When Ga3InSc2N6 (Cm) is calculated with GGA-PBE, the computed band-gap energy is 1.14 eV.